DFT results

PBEsol gives rhombohedral Au3 Na2 Rb1 Sb2 (#166) a D_calc of 7.630 g/cm^3, an average nearest-neighbor distance ⟨d_NN⟩ of 2.952 Å, a lattice parameter a of 5.850 Å, a unit cell dimension c of 21.28 Å and an average nearest-neighbor distance around Sb (CN = 3) of 2.690 Å.
r²SCAN+rVV10 gives neutral antisite Se on the Cu sublattice (Se_{Cu}) (site 2 of 3) in tetragonal Cu6 Mn1 Se8 W1 (#115) (32-site supercell, all Δμ = 0 relative to the elemental phases) (remark: doubtful: it includes the strain energy of another functional's geometry) a formation energy E_f of 1.60 eV.
HSE06 gives a rhombohedral Ga2 In1 La4(10-11) slab (#166) (4.5 Å thick layer) a calculated E_gap of 0.00 eV.
HSE06 gives a F dopant on an O site (F_{O}) (site 4 of 12) in triclinic Ba1 I4 O12 Pd1 (#1) (with 4.17% fluorine) a lattice parameter a of 5.972 Å, a lattice constant b of 7.423 Å, a unit cell dimension c of 8.190 Å, a d_avg (doped site to nearest atom) of 2.424 Å and a change in average atomic volume of 1.004 %.
vdW-DF-cx gives the (110) surface of MnFePtNi3 (P4mm) (7.4 Å film) (remark: doubtful: it includes the strain energy of another functional's geometry) a surface energy σ of 2.56 J/m².
optB86b-vdW predicts that SrCo3B2 (P6/mmm) has a DOS within ~0.4 eV of E_F of 0.514 states/eV per atom.
PET-MAD-S 1.6 (machine-learned potential) gives monoclinic S1 Sc1 Se1 (#12) a frequency of the lowest Γ-point optical mode (negative values denote imaginary frequencies) of 69.78 cm-1.
rVV10 predicts that a 2D sheet of trigonal manganese ditelluride (#164) (number of layers: 3) has a cleaving energy of 0.54 J/m².
r2SCAN predicts that an Al dopant on a Zn site (Al_{Zn}) in rhombohedral La2 O6 V1 Zn1 (#148) (1 of 4 replaced) has a lattice parameter a of 5.564 Å, a unit cell dimension c of 13.32 Å, a mean distance between the dopant and its 6 nearest neighbours of 1.920 Å and a change in average atomic volume of -1.099 %.
SevenNet-l3i5 (machine-learned potential) gives neutral antisite Cd on the Zn sublattice (Cd_{Zn}) (site 1 of 5) in rhombohedral Cd1 Mg1 O7 Zn5 (#160) (42-site supercell, all Δμ = 0 relative to the elemental phases) a formation energy E_f of 1.04 eV.
PET-MAD-S 1.6 (machine-learned potential) gives MgPt5Ag2 (I4/mmm) (remark: without LO-TO splitting) a highest optical phonon frequency at Γ of 291 cm-1.
optB88-vdW gives a Ge dopant on a Ga site (Ge_{Ga}) (site 1 of 4) in hexagonal Ga4 Se3 Te1 (#186) (with 4.17% germanium) (remark: doubtful) a net magnetic moment of the simulation cell (spin only) of 0.238 Bohr magnetons and a maximum spin magnetic moment on a single atom of 0.045 Bohr magnetons.
r²SCAN+rVV10+SOC predicts that a monoclinic Br4 Ca1 Rb2(0 1 0) slab (#12) (10.8 Å thick layer) has an EA of 1.99 eV.
PET-OMat-S (machine-learned potential) gives an orthorhombic O5 Ti1 V2(0 0 1) slab (#63) (9.7 Å thick layer) a surface energy σ of 1.11 J/m².
HSE06 gives a monoclinic Ge3 Si1(0 0 1) slab (#11) (hydrogen-terminated film, 13.0 Å thick) an ionization energy of 4.66 eV.
PBEsol gives Sb substituting for As in Ta4AuC2As (P-6m2) (1 in 4) a DOS within ~0.4 eV of E_F of 0.370 states/eV per atom.
PET-MAD-S 1.6 (machine-learned potential) gives monoclinic Pb6 S5 Sn2 Te3 (#8) an ω_max(Γ) of the simulation cell of 241.4 cm-1.
Experiment gives CdFe2O4 (Fd-3m) a band gap of 2.3 eV (n-type). HSE06 predicts that tetragonal cadmium ferrite (#141) has a calculated maximum gap around the Fermi energy of 3.040 eV, a calculated HOMO-LUMO energy gap ΔE_HL of 3.040 eV and a maximum spin magnetic moment on a single atom of 4.185 Bohr magnetons.
r2SCAN gives orthorhombic As2 Ba1 Mg1 Sr1 (#36) a V/N of 30.6 Å³/atom.
HSE06 predicts that a neutral Ba vacancy in BaCu2Al3 (Cmcm) (24-atom cell) has a DOS within ~0.4 eV of E_F of 0.277 states/eV per atom.
MS0 predicts that a 2D sheet of trigonal Br1 H1 I1 Y1 (#164) (number of layers: 3) (remark: doubtful) has an EA of 2.53 eV.
HSE06 predicts that a 2D sheet of Hf1 S3 Se3 Zr2 has a calculated maximum gap around the Fermi energy of 1.513 eV and a calculated HOMO-LUMO energy gap ΔE_HL of 1.513 eV.
r2SCAN gives orthorhombic Au1 La1 (#62) an enthalpy of formation of -0.92 eV atom⁻¹.
PBEsol gives monoclinic As1 Co1 P1 (#14) an onset of the high-absorption region (α ≥ 10/μm) of 0.997 eV, a reflectivity at 589 nm of 52.84 %, a real part of the complex refractive index at 193 nm of 1.384 and an extinction coefficient at 193 nm of 2.633.
r2SCAN predicts that a dittmarite-type KH2MnPO5(1 0 0) slab (5.7 Å thick layer) (remark: not the ground state) has a surface energy σ of 0.50 J/m².
r2SCAN gives a (100) surface slab of Ru2 Si2 Yb1 (slab thickness of about 8 Å) a work function of 4.35 eV.
PET-OMat-S (machine-learned potential) predicts that a monoclinic Ag1 Cu1 O2(0 1 0) slab (#14) (4.9 Å thick layer) has a surface energy σ of 0.78 J/m².
PBEsol predicts that a neutral B interstitial (B_{i}) in tetragonal Ge3 La2 Sn1 Zn4 (#115) (supercell size: 30 atoms) has a DOS within ~0.4 eV of E_F of 0.352 states/eV per atom.
PBEsol gives trigonal As3 Ca3 Cu6 P1 Sb2 (#157) (remark: doubtful: the cell and its end members may not have kept one structure) a ΔH_mix relative to CaCu2AsSb (P3m1) and CaCu2AsP (P3m1) of 4.48 meV per atom.
r²SCAN+SOC predicts that a Zr dopant on a Ti site (Zr_{Ti}) in monoclinic Al8 Mo2 Ti1 (#8) (1 of 5 replaced) (remark: doubtful: it includes the strain energy of another functional's geometry) has an energy of substitution of 0.18 eV.
HSE06 gives monoclinic C3 Ta2 Y2 (#12) (remark: doubtful: it includes the strain energy of another functional's geometry) an enthalpy of formation of -0.62 eV atom⁻¹.
LDA predicts that Cu3AgAu4O8 (Pm) (remark: doubtful: it includes the strain energy of another functional's geometry) has a ΔH_mix relative to AgAuO2 (P21/m) and CuAuO2 (P21/m) of 20.04 meV per atom.